GaScMgO4 (R3m)
functional: r²SCAN
net moment: 0.00 μB/atom

AgSe3S6 (C2)
functional: GGA-PBE
net moment: 0.00 μB/atom

Pt2Li5H12 (C2)
functional: r²SCAN
net moment: 0.00 μB/atom

VAgO3 (C2/c)
functional: GGA-PBE
net moment: 0.00 μB/atom